Calculated properties

compound & functional & remark & static relative permittivity \\
\hline
Hf$_{0.68}$Lu$_{0.32}$O$_{1.84}$ glass & r²SCAN & a learned potential made the glass & 17.787 \\
amorphous In66Ga22Si12 oxide & r²SCAN & a learned potential made the glass & 14.846 \\